Calculated properties

At the optB88-vdW//rev-vdW-DF2 level, the reaction Ni(tmeda)Cl$_2$* + AlH(CH$_3$)$_2$* → Ni(tmeda)Cl* + AlH(CH$_3$)$_2$Cl* on Al-terminated NiAl(100) (tmeda: tetramethylethylenediamine) (remark: this method puts whole depositions too far uphill; a bond is so stretched that an adsorbate may be little more than its pieces) shows an energy of reaction with all species adsorbed separately of -0.18 eV.

According to ωB97M-V/SMD//B3LYP-D4, the initial intermediate in aqueous-phase V–O bond breaking by HF$_2$⁻ in the VO(OH)$_2$–OVO(OH)$_2$ cluster model of V$_2$O$_5$ (3 further explicit waters, etchant at 1 mol/L, a path on which the metal first binds the new group; at this point: with the bond whole and a new group other than water on the metal) has a V(central)–O(leaving) Wiberg index of 0.77.

According to ωB97M-V/SMD//B3LYP-D4 with no outer waters, aqueous [Fe(C$_3$H$_2$O$_4$)$_2$(H$_2$O)$_2$]⁻ + C$_3$H$_2$O$_4$²⁻ ⇌ [Fe(C$_3$H$_2$O$_4$)$_3$]³⁻ + 2 H$_2$O (ligand, in any protonation state: malonate) (remark: this method missed its lab check; the method's mean absolute error on like measurements is 9.3 log units) has a log K for binding at 25 °C of 12.9 and a standard reaction Gibbs energy at 25 °C of -73.5 kJ mol⁻¹.

At the r2SCAN level, interstitial Ta at the perfect 60° dislocation in cubic elemental silicon (Si) in Fd$\bar{3}$m (Burgers vector 1/2⟨110⟩, line along ⟨110⟩, glide plane (111), core structure: glide set, with a 5/7 ring and its core atoms paired along the line, one defect per 15.4 Å of line) (remark: this method missed its lab check; the clean dislocation would itself be charged) shows a binding energy to the dislocation (positive = attractive) for a mid-gap Fermi level, charge state +1 at the core and 0 in the bulk of 0.79 eV.

According to HSE06 ΔSCF on r2SCAN+rVV10 geometries, a C atom (in C10H31N5Ta; bonded to 3 H and N; one of 10 alike) of reacted Ta(NMe2)5 (turned into C10H31N5Ta (with H from the slab, on O)) on hydroxylated anatase TiO$_2$(001) surface (4.7 terminal OH/nm²) (θ = 0.78 nm⁻²) (remark: its lab check passed, but had no case like this; the real surface's full reconstruction is left out; other products may be lower) has a C 1s binding energy (referenced to the vacuum level of the adsorbate-free surface, calibrated to one measured line) of 290.70 eV.

According to PBEsol on rescaled r2SCAN geometries (VASP), As on Al's site at the intrinsic stacking fault on (111) in AlN in F-43m (charge 0) (remark: not checked against measurements; a lower structure may be missing) has a segregation energy at the site closest to the fault plane (negative = bound) of 0.145 eV and an E$_{seg}$ at the most stable site near the fault, negative for binding of -0.041 eV.

At the HSE06-D3//r2SCAN+rVV10 level, GaMe3 adsorbed on amorphous Si3N4 with 4.3 F and 4.3 NH per nm² (adsorbed as the whole molecule, 0.86 per square nanometre) (remark: not checked against measurements; one small patch, and a learned potential made the glass; the surface is metastable, as it has a lower form) shows an E$_{ads}$ (negative for stable adsorption) of -0.86 eV.

According to r2SCAN-D4/SMD//B3LYP-D4, the oxidation by aqueous H$_2$O$_2$ of the Si–Si bond in silicon modeled as a SiH$_2$(SiH$_3$)–SiH$_3$ cluster (6 additional explicit water molecules, 1 M etchant, stepwise oxidation) (remark: this method missed its lab check; the change with temperature is unreliable) has a log10(k$_{Eyring}$/s⁻¹) per bond at 80 °C with 1 mol/L etchant of -0.3.

At the PBEsol level, a 2-atom Re cluster on bare Ge(100), with buckled dimers (p(2×2)) (lowest form found, including any reaction with the surface) (remark: the same calculation in r2SCAN+rVV10 missed its lab check; an atom lies within the surface; the lowest form lies wholly beneath the top layer; it reacts with the surface, and a lower structure may well be missing) shows an energy per atom to break the cluster up completely into isolated adatoms on the surface of -0.23 eV, an energy per metal atom referenced to the bulk phase of the metal of 1.52 eV and a binding energy per atom relative to free atoms (positive = bound) of 7.27 eV.

At the LDA on r2SCAN+rVV10 geometries level, the short-circuited TiN(111)/Pca2_1-Hf$_{0.5}$Zr$_{0.5}$O$_2$(001)/TiN(111) heterostructure with each electrode terminated by its N plane (8 cation planes thick, ordered alloy, rock-salt TiN strained to fit the film, abrupt single-domain model, polarization counted from cubic fluorite, with 1 O removed for each outermost cation at its top interface, polarized toward the top interface) (remark: not checked against measurements; an electrode reconstructed) shows an E$_z$ in the film (+z along the out-of-plane polarization) of -4.3 MV/cm.

According to PBEsol, the band of the antisymmetric C-H stretch of CH3 bonded to N (the lower in wavenumber of 2 such; 5 modes per cell) at the reacting site after the step La-O-H* + Hf(NMe2)4 → La-O-Hf(NMe2)3* + HNMe2 (earlier: LaCp3 binds at O-H and loses Cp as CpH, then H2O replaces the grafted group's Cp with OH, releasing CpH (twice)) on SiO$_2$(101) (α-cristobalite, 4.9 single silanols/nm²) (1.6 nm² surface cell) (remark: such values missed their lab check in r2SCAN+rVV10; another conformer than in r2SCAN+rVV10; other bonds also changed, which the equation doesn't show; the product may have lower forms) has an ω$_{harm}$ (intensity-weighted mean) of 2901 cm^-1.

According to one-shot HSE06 on r2SCAN+rVV10 orbitals and geometries, a free-standing (110) film of 4 cation layers cut from rutile (P42/mnm) SnO2 (2×1 cell, with 4 HF taken up on each face per 43 Å² cell) (remark: not checked against measurements) has a specific surface energy (mean of both faces, relative to the crystal and free HF at 0 K) of -0.6 J m-2, an energy relative to bulk rutile (P42/mnm) and isolated HF at 0 K of -204.6 meV per cation and a ΔE$_{ads}$ per HF vs. the bare slab (exothermic if negative) of -1.224 eV.

According to r2SCAN+rVV10, a C atom (bonded to H and 2 C; one of 2 alike) of intact adsorbed CoCp2 on bare (010) surface of NiSi (space group Pnma, b < a and b < c) (θ = 0.89 nm⁻²) (remark: the thin slab distorts; the surface is metastable, as it has a lower form; partly dissociated, with a bond stretched by over 18%; a bond of the surface opens) has a bonded C–H distance of 1.08 angstrom, a minimum C–C bond length of 1.37 angstrom, a maximum bond distance r$_{max}$(C–C) of 1.43 angstrom and a perpendicular height above the outermost heavy atom of the adsorbate-free substrate of 3.1 angstrom.

At the r2SCAN ΔSCF level, the O atom (of those within 4 Å) whose 1s level changes most at an O vacancy holding one H (charge +1) in amorphous GaZnO_x (Ga/Zn = 1/2) (remark: not checked against measurements; a learned potential made the glass; some sites include a lasting rearrangement of the glass) shows a site-to-site variation (1σ) in the O 1s core-level shift across 21 sites of 0.34 eV.

At the r2SCAN+rVV10 on r2SCAN geometries level, an extra La atom in amorphous Si4O5N2 (charge +1, mean over cells) (remark: not checked against measurements; a learned potential made the glass; a lower path may be missing) shows an activation barrier for moving 10 Å from the ground-state site of 4.12 eV.

According to r2SCAN ΔSCF on HSE06 geometries, an O atom (bonded to 1 Si at 1.59 Å and 1 Hf at 1.98 Å with an angle of 144°; 4.5 Å from the defect's centre; 1.3 Å into the amorphous SiO2 from the interface) at an O vacancy (charge 0; 0.6 Å into the amorphous SiO2 from the interface) in a stack of m-HfO$_2$(001) on a-SiO$_2$ (remark: atoms' shifts narrowly missed their lab check; one small model of the interface) has an E$_B$(O 1s, with defect) − E$_B$(O 1s, same atom without defect) of -0.05 eV.